| formula | case | functional | remark | result |
|---|---|---|---|---|
| gas-phase reaction YF3 + NH3 → YF2(NH2) + HF | - | r2SCAN-D4//PBE0-D3(BJ) | not checked against measurements | reaction enthalpy at 298 K 129.9 kJ/mol |
| gas-phase reaction Co(iPr-amd)2 → CoH(iPr-amd) + CH3CH(CH3)NC(CH3)NC(CH3)CH3 | iPr-amd: N,N'-diisopropylacetamidinate | PBE0-D3(BJ) | not checked against measurements | reaction enthalpy at 298 K 246.6 kJ/mol; ΔS_rxn (298 K, 1 bar) 212 J/(mol K) |
| gas-phase reaction PH2(OSiMe3) → PH + SiMe3(OH) | - | CCSD(T)//PBE0-D3(BJ) | not checked against measurements | reaction enthalpy at 298 K 209.2 kJ/mol |
| bimolecular oxidative-addition reaction between Ni(CO)3(g) and SiH2Cl2(g) producing Ni(SiH2Cl)Cl(CO)3(g) | - | PBE0-D3(BJ)//ωB97X-D3(BJ) | the same calculation in ωB97M-V missed its lab check on transition metals' reaction enthalpies; a species has a lower, rearranged form; the path may end in a higher isomer of the product | enthalpy of reaction at 298 K 60.3 kJ/mol |
| the gas-phase reaction Al(CH3CH(CH2)CH3)2(hfac) → Al(CH3CH(CH2)CH3)(hfac) + CH3CH(CH2)CH3 | hfac: hexafluoroacetylacetonate | r2SCAN-D4//PBE0-D3(BJ) | not checked against measurements | reaction enthalpy at 298 K 211.7 kJ/mol |
| gas-phase reaction Al(N(CH3)2)F2 → AlF2 + N(CH3)2 | - | optB88-vdW//PBE0-D3(BJ) | not checked against measurements | reaction enthalpy at 298 K 360.6 kJ/mol |
| the gas-phase reaction Te(OEt)2 + NH3 → Te(NH2)(OEt) + EtOH | - | PBE0-D3(BJ) | not checked against measurements | reaction enthalpy at 298 K 6.3 kJ/mol; ΔS_rxn at 298 K and 1 bar 36 J/(mol K) |
| gas-phase reaction WCl5 + C6H5OH → W(OC6H5)Cl4 + HCl | second reactant: a molecular model of a phenolic hydroxyl; surface modeled: an oxidised carbon mask, or a resist | ωB97M-V//ωB97X-D3(BJ) | not checked against measurements; strong spin-orbit coupling is left out | enthalpy of reaction at 298 K -31.1 kJ/mol; molar Gibbs energy change on reaction at 100 °C and a pressure of 1 bar -24.6 kJ/mol; molar Gibbs energy change on reaction at 200 °C and a pressure of 1 bar -22.0 kJ/mol; molar Gibbs energy change on reaction at 300 °C and a pressure of 1 bar -19.5 kJ/mol; molar Gibbs energy change on reaction at 400 °C and a pressure of 1 bar -16.8 kJ/mol |
| gas-phase reaction Mg(tBu)2 → MgH(tBu) + Me2C=CH2 | - | r2SCAN-D4//PBE0-D3(BJ) | not checked against measurements | reaction enthalpy at 298 K 60.2 kJ/mol |
| the gas-phase silylation ScCl3 + SiHCl3 → Sc(SiCl3)Cl2 + HCl | - | ωB97M-V//ωB97X-D3(BJ) | not checked against measurements | enthalpy of reaction at 298 K 146.5 kJ/mol; molar Gibbs energy change on reaction at 100 °C and a pressure of 1 bar 149.7 kJ/mol; molar Gibbs energy change on reaction at 200 °C and a pressure of 1 bar 151.3 kJ/mol; molar Gibbs energy change on reaction at 300 °C and a pressure of 1 bar 152.8 kJ/mol; molar Gibbs energy change on reaction at 400 °C and a pressure of 1 bar 154.4 kJ/mol |
| gas-phase oxygen atom transfer reaction OsO4 + CO → OsO3 + CO2 | - | PW6B95-D3(BJ)//ωB97X-D3(BJ) | the same calculation in ωB97M-V missed its lab check on transition metals' reaction enthalpies | enthalpy of reaction at 298 K -131.6 kJ/mol |
| gas-phase reaction NH3 + cyclo[CH2SiH2CH2SiH2] → CH3SiH2CH2SiH2NH2 | second reactant: a molecular model of a carbosilane ring of two Si; surface modeled: a low-k organosilicate | PBE0-D3(BJ)//ωB97X-D3(BJ) | not checked against measurements | enthalpy of reaction at 298 K -125.5 kJ/mol |
| exchange reaction MoO2Br2(g) + Si2H6(g) → MoH(O)2Br(g) + SiH3SiH2Br(g) | - | r2SCAN-D4//ωB97X-D3(BJ) | not checked against measurements | enthalpy of reaction at 298 K 60.1 kJ/mol |
| gas-phase reaction Al(CH3)2Cl → Al(CH3)Cl + CH3 | - | RPBE//PBE0-D3(BJ) | not checked against measurements | reaction enthalpy at 298 K 305.9 kJ/mol |
| the gas-phase reaction HCHO → HCO + H | - | rev-vdW-DF2//PBE0-D3(BJ) | not checked against measurements | reaction enthalpy at 298 K 362.6 kJ/mol |
| the gas-phase reaction AlH2(CH3) → AlH(CH3) + H | - | PBE0-D3(BJ) | not checked against measurements | reaction enthalpy at 298 K 334.2 kJ/mol; ΔS_rxn (298 K, 1 bar) 110 J/(mol K) |